Computed values

[DFT-r2SCAN] near-interfacial nitrogen vacancy in the Al2O3/Al0.25Ga0.75N(0001) system, 3.5 Å into the Al0.25Ga0.75N from interface 2, the N face, (000-1), of Al0.25Ga0.75N against Al2O3, at a site bonded to 4 Ga, Fermi level at the VBM of Al0.25Ga0.75N, against N2 molecules (remark: one site in one model; not converged with the cell's size; not checked against measurements): E_form(q = +3) = 0.46 eV
[HISS] extra O atom at an interstitial site near the amorphous Al2O3/amorphous InGaZn4O7 interface, 4.4 Å into the amorphous Al2O3 from interface 1, bonded to 3 Al at charge +2, bonded to 4 Al at charge -2, Fermi level at the VBM of amorphous InGaZn4O7, against O2 molecules (remark: one site in one model; the defect moves or rebonds away from this site; its depth differs with its charge; not checked against measurements): E_form(q = +1) = -0.45 eV
[DFT-PBEsol] polar orthorhombic (Pca21) HfO2 with Ca on 6.25% of the cation sites and Ta on 12.5% of the cation sites, stress-free, one quasi-random Hf26Ta4Ca2O64 cell (remark: not checked against measurements): a lattice parameter = 5.229 angstrom, b-axis lattice parameter = 5.014 angstrom, cell parameter c = 5.060 angstrom
[HSE06 on r2SCAN geometries] amorphous indium-gallium oxide (1:2 In:Ga), Ga atom (bonded to 5 O; 3.86 Å from the defect) at an O vacancy (charge 0; the missing O was bonded to 3 Ga; nearest metals Ga at 1.5 Å, In at 2.2 Å, Ga at 2.8 Å, Ga at 2.9 Å and Ga at 3.4 Å) (remark: such values missed their lab check; a learned potential made the glass): quadrupole interaction constant C_Q of the ⁷¹Ga nucleus = 13.2 MHz
[r2SCAN on r2SCAN+rVV10 geometries] bare Cu2O(111) surface, intact adsorbed EtSH, adsorbed at an areal density of 0.81/nm² (remark: another termination may be more stable; the surface is metastable, as it has a lower form): change in vacuum level on adsorption (after minus before) = -0.95 eV
[DFT-r2SCAN] heavily doped InSb (F-43m) with 3.12% substitution of Sb by O ([O] = 4.5×10²⁰ cm⁻³), neutral dopants in a periodic supercell, undoped r2SCAN+rVV10 lattice parameters (remark: not checked against measurements): average linear lattice strain if the cell were allowed to relax = -0.629 %, lattice strain Δa/a0 normalised by the number of dopant atoms per unit volume = -13.96 Å³, theoretical band gap change due to dopant-induced lattice strain alone = 0.115 eV
[r2SCAN+rVV10//rev-vdW-DF2] reaction Ru(CH2CHCH2)2(cod)* → Ru(CH2CHCH2)(cod)* + CH2CHCH2* on Ru(0001) precovered with 7.5 O per nm², 1.59 nm² cell, cod: 1,5-cyclooctadiene (remark: the same calculation in rev-vdW-DF2 missed its lab check on clean surfaces' barriers; the saddle is mainly another motion than the bond's breaking): intrinsic activation energy of the surface step, from the adsorbed reactant = 1.41 eV
[DFT-r2SCAN] extra O atom at an interstitial site near the amorphous HfO2/amorphous In3GaZn2O8 interface, interface 2, 4.3 Å inside the a-In3GaZn2O8, the +2 charge state binding to 2 In and 2 Zn, the -2 state to 3 In and 1 Zn (remark: one site in one model; includes a wider rearrangement of the stack; the defect moves or rebonds away from this site; not converged with the cell's size; the same calculation in HSE06 missed its lab check): defect effective U parameter centered on charge state 0 = 0.12 eV
[PBEsol (partly with r2SCAN force constants) + T-matrix and Boltzmann transport] α-Ga2O3, chlorine atom occupying an oxygen lattice site, +1 charge state, 1 × 10²⁰ defects per cm³, excluding scattering by free carriers, isotropic average (remark: the same calculation in r2SCAN missed its lab check on dopants that give free carriers; the defect's scattering is probably a little low): lattice thermal conductivity (LTC) at T = 200 K = 22.4 W m⁻¹ K⁻¹, lattice thermal conductivity (LTC) at T = 400 K = 10.2 W m⁻¹ K⁻¹, lattice thermal conductivity (LTC) at T = 600 K = 6.78 W m⁻¹ K⁻¹
[PBEsol ΔSCF on r2SCAN+rVV10 geometries] hydroxylated m-HfO2(-111) with terminal and bridging OH coverages of 2.3 and 2.3 nm⁻², Cl atom (in Cl3Ge; bonded to Ge) of reacted GeCl4 (split into Cl3Ge (on Hf and O) and Cl (on Hf)), adsorbed at an areal density of 0.76/nm² (remark: its lab check passed, but had no case like this; other products may be lower): Cl 2p3/2 BE (vs. E_vac of the adsorbate-free surface, one-point calibration to experiment) = 203.66 eV
[DFT (LDA)] Ti-site co-substituted BaTiO3 perovskite (1 Zn + 2 Nb, 8-f.u. cell), minimum-energy configuration among those sampled, fully optimized, Cm symmetry, a ≤ b ≤ c in pseudocubic notation (remark: the same calculation in PBEsol on the r2SCAN+rVV10 structure missed its lab check): optical relative permittivity parallel to a = 5.84, ε∞ (E ∥ b) = 5.84, high-frequency relative permittivity parallel to the c axis = 5.83
[DFT-PBEsol] Na segregant at the coincidence interface between Cu(111) and β-Si3N4(0001), areal solute density 1/0.50 nm⁻², commensurate 9:1 surface cells, θ = 0°, ε(Si3N4) = -0.3%, -0.3% (remark: not checked against measurements; an idealized interface, with no sites tried inside the Si3N4): segregation energy at the most stable site, relative to a substitutional site in bulk Cu (negative = favorable segregation) = -1.25 eV